Calculated properties

Task: estimate the ωB97M-V//ωB97X-D3(BJ) result for the gas-phase ion-pair formation e⁻ + CHI3 → CI3⁺ + H⁻ + e⁻ (remark: not checked against measurements).
Answer: 0 K thermochemical limit for the reaction 10.67 eV

Task: estimate the ωB97M-V//ωB97X-D3(BJ) result for the gas-phase dissociative ionization e⁻ + c-C5H10 → C5H9⁺ (SMILES [CH]1CCCC1) + H + 2 e⁻ (parent molecule: cyclopentane).
Answer: 0 K thermochemical limit for the reaction 11.06 eV

Q: What does LAK on r²SCAN geometries give for an O atom (bonded to 3 In; 3.35 Å from the defect) at interstitial H (charge +1; as a hydroxyl; nearest metals In at 2.6 Å, In at 2.6 Å, In at 2.9 Å, Ga at 3.1 Å and In at 3.1 Å) in low-density a-InGaZnO4 (ρ = 5.24 g/cm³) (remark: such values missed their lab check; a learned potential made the glass)?
A: The ¹⁷O C_Q is 5.24 MHz.

Q: What does r²SCAN+rVV10 give for a lone Cs atom on a free-standing graphene membrane with a 21.8° tilt grain boundary consisting of pentagons and heptagons (at the site where it adsorbs) (remark: the spin state depends on the k-mesh)?
A: The m_Hirshfeld(Cs) is 0.00 Bohr magnetons and the total magnetic moment is 0.54 Bohr magnetons.

Q: What does B2GP-PLYP-D3(BJ)//ωB97X-D3(BJ) give for the gas-phase DEA reaction MoH(CO)3 + e⁻ → Mo(CO)3 + H⁻ (remark: not checked against measurements)?
A: The 0 K thermochemical limit for the reaction is 1.00 eV.

Q: What does PBEsol ΔSCF on HSE06 geometries give for an O atom (bonded to 1 Si at 1.63 Å, 1 Hf at 2.17 Å and 1 Zr at 2.21 Å; 0.5 Å into the amorphous SiO2 from the SiO2/Hf0.5Zr0.5O2 interface nearest the channel's upper face) in a stack of Hf0.5Zr0.5O2/SiO2 (IL)/Si(001) (remark: atoms' shifts narrowly missed their lab check; one small model of the interface; a final state kept from drawing electrons into an empty level)?
A: The O 1s core-level shift relative to the mean binding energy inside the amorphous SiO2 on the channel's top face is -0.66 eV, the initial-state contribution to the O 1s core-level shift relative to the mean line position inside the amorphous SiO2 on the upper face of the channel is -0.01 eV and the O 1s BE shift due to final-state effects, relative to the average line inside the amorphous SiO2 layer on the upper side of the channel is -0.65 eV.

Q: What does LAK on r²SCAN geometries give for an O atom (bonded to 2 In, 1 Ga and 1 Zn; 3.75 Å from the defect) at interstitial H (charge +1; as a hydroxyl; nearest metals Ga at 2.4 Å, In at 2.6 Å, In at 2.6 Å, Zn at 2.7 Å and Zn at 2.9 Å) in amorphous In-Ga-Zn-O (In:Ga:Zn = 1:3:6) (remark: such values missed their lab check; a learned potential made the glass)?
A: The ¹⁷O C_Q is 4.92 MHz.

Q: What does r²SCAN + Boltzmann transport give for Li2AgAl intermetallic (F-43m) (remark: this method missed its lab check)?
A: The EMFP at 295 K (ρλ product / phonon-limited resistivity) is 13.4 nm and the current-weighted electron mean free path at 295 K is 14.0 nm.

Q: What does r²SCAN+rVV10 give for a full inhibitor layer of CF3COOH (bound by CF3COOH → C2OF3* + O* + ½ H2) on clean (110) surface of molybdenum (1.54 nm² surface unit cell, packing density 3.9 molecules/nm²) (remark: this method missed its lab check on layers' densities and losses; the first product reacted further)?
A: The average ΔE of reaction per molecule is -3.87 eV and the reaction energy for reinstating the most weakly bound molecule in the layer is -2.77 eV.

Q: What does scalar-relativistic LDA give for a single gas-phase pair of neutral He and Co atoms (most stable electronic state found within the spin-unrestricted approach) (remark: unlike r2SCAN's)?
A: The Nα − Nβ at R = 1.4 Å is 1.

Task: estimate the RPBE + transition-state theory with r²SCAN vibrations result for an adsorbed Si atom on Y-terminated YSi(010) (CrB type) (non-reconstructed surface, lowest-γ termination) (remark: the same calculation in r2SCAN missed its lab check on pure metals' adatoms; this ideal face wouldn't be stable in equilibrium).
Answer: log₁₀(D⊥ / cm² s⁻¹) of the defect at 300 °C, perpendicular to [001] -20.9

Q: What does r2SCAN meta-GGA give for a F interstitial (F_i) in CoSi (cobalt silicide) (P2_13) (lowest-energy site, F coordinated by 2 Si and 2 Co)?
A: The F vibrational energy ħω (lowest of three modes, frozen host lattice) is 32 meV, the intermediate ħω of the three localized F modes in a rigid host lattice is 53 meV and the vibrational quantum hν of F in a rigid host (stiffest of three modes) is 64 meV.

Q: What does transition-state theory on rev-vdW-DF2//r²SCAN+rVV10 give for the reaction HfCp(NMe2)3 → C11H22HfN3* + H* (by C-H scission; HfCp(NMe2)3 = (cyclopentadienyl)tris(dimethylamido)hafnium) on bare Ru(0001) (1.01 nm² cell, gas at 10 Pa) (remark: this method missed its lab check on sticking probabilities; crowded by its periodic images)?
A: The Arrhenius activation energy at 250 °C, relative to the adsorbed state is 0.28 eV, the lg(k/s⁻¹) for the reaction starting from the adsorbed state, 250 °C is 10.4, the log10(k_−1/s⁻¹) for the reverse step at 250 °C is 4.1 and the base-10 logarithm of the reactive sticking coefficient, 250 °C is 0.0.

Task: estimate the RPBE//rev-vdW-DF2 result for the reaction (Cp)* → cyclo[CCHCHCHCH]* + H* on Si-terminated MnP-type RhSi(011) (axes b < a < c) (remark: not checked against measurements).
Answer: energy change of the surface reaction, each species adsorbed on its own 0.39 eV

Task: estimate the PBE0-D3(BJ) result for the gas-phase reaction AlH2F → AlHF + H (remark: not checked against measurements).
Answer: ΔH_rxn at 298 K 332.8 kJ mol⁻¹ and reaction entropy ΔS at T = 298 K and p = 1 bar 120 J/(mol K)

Task: estimate the TASK on r²SCAN geometries result for R3m InGaZnO4 with Nb substituted for 6.25% of the Ga atoms (7.7×10²⁰ cm⁻³) (crystal with separate Ga and Zn layers, neutral dopants in a periodic supercell, undoped r2SCAN lattice parameters, Cs site symmetry, without SOC) (remark: not checked against measurements; another form is close in energy, and other methods may prefer it).
Answer: εF − εc for rigid undoped-host bands at matched electron concentration 0.918 eV and N(EF) of the undoped host with rigid bands filled to the same electron concentration 1.5e+21 per eV per cm³

Q: What does HSE06 hybrid DFT give for a stack of HfO2 on GaN(0001) (HfO2/Ga-polar GaN (0001) interface, interface 1) (remark: one small model of the interface; this method missed its lab check)?
A: The energy by which the VBM of amorphous HfO2 lies below the VBM of GaN is 1.05 eV and the height of the amorphous HfO2 conduction band edge above that of GaN is 1.30 eV.

Q: What does r2SCAN meta-GGA give for wurtzite AlN co-doped with Ca (16.7% of cation sites) and Ti (16.7% of cation sites) ((0001) film, biaxial strain ε = -3%, one quasi-random cation arrangement in an Al32Ca8Ti8N48 cell) (remark: the same calculation in HSE06 missed its lab check)?
A: The theoretical E_gap (counting any defect levels) is 1.58 eV.

Q: What does ωB97M-V//ωB97X-D3(BJ) give for the gas-phase dissociation VEtCl3⁺ → VCl3 + C2H5⁺ (remark: not checked against measurements)?
A: The energy change on dissociation at 0 K is 0.86 eV.

Task: estimate the r²SCAN+rVV10 result for an otherwise bare NiSi(010) slab (Pnma, with b the smallest lattice parameter) carrying 14.2 F adatoms per nm² (surface area of 1.13 nm² per cell) (remark: a rebuilt layer, which a real surface needn't reach; the starting surface has a lower form).
Answer: ⟨q_Bader⟩ before modification, lifted surface Si bonded to 3 added F 0.30 e, mean q_Bader(Si) after modification, lifted surface Si bonded to 3 added F atoms 2.65 e, initial mean length of the Si–Ni back bonds that survive modification, for surface Si that ends up lifted and bonded to 3 added F 2.616 Å and average length of the intact Si–Ni back bonds after surface modification (lifted surface Si bonded to 3 added F) 2.218 Å

Task: estimate the optB88-vdW//r²SCAN+rVV10 result for the reaction N-H* + Ru(EtCp)2 → N-Ru(EtCp)* + EtCpH (Ru(EtCp)2 = bis(ethylcyclopentadienyl)ruthenium) at a full inhibitor layer of benzotriazole (bound by benzotriazole + NH2* → C6H4N3* + NH3; 3.4 per nm²), less one molecule per cell, on amorphous Si3N4 with surface densities of 4.3 NH2 and 4.3 NH per nm² (A = 1.16 nm² per cell) (remark: not checked against measurements; its edge-sharing tetrahedra may be unusually reactive; one patch of a glass that a learned potential made; the slab has a lower form).
Answer: transition-state energy relative to the separated reactants 1.49 eV, activation barrier from the adsorbed state 2.87 eV, change in transition-state energy due to the inhibitor (inhibited − uninhibited, most favorable site on each) 0.20 eV, reaction energy from the separated reactants to the adsorbed products 0.61 eV and overall reaction energy, separated reactants to separated products 1.58 eV

Task: estimate the ωB97M-V//ωB97X-D3(BJ) result for gaseous NbF5(PH3) (name: pentafluoro(phosphine)niobium).
Answer: P 3p character of the vertically ionized orbital 57 %, F 2p character of the vertically ionized orbital 20 %, P 3s character of the vertically ionized orbital 8 %, H 1s character of the vertically ionized orbital 7 % and rms radius of the hole orbital for vertical ionization 1.8 Å

Q: What does rev-vdW-DF2 give for the surface reaction CHCO_ads → CH_ads + CO_ads over W(110)?
A: The dTS(C–C) of the breaking bond is 1.92 Å, the magnitude of the imaginary vibrational wavenumber at the saddle point, slab kept rigid is 341 1/cm, the q_Bader(ads) at the TS is -1.58 e and the ΔZPE‡ (forward) is -0.05 eV.

Task: estimate the r2SCAN meta-GGA result for a near-interface H interstitial at coherently strained Al0.5Ga0.5N on GaN(0001) (2.4 Å into the Al0.5Ga0.5N from interface 1, the Ga face, (0001), of GaN against Al0.5Ga0.5N, bonded to 1 N at charge +1, bonded to 2 Al + 1 Ga at charge -1, Fermi level at the VBM of GaN, against H2 molecules) (remark: one site in one model; not checked against measurements).
Answer: E^f (q = 0) 2.91 eV and E^f (q = -1) 4.30 eV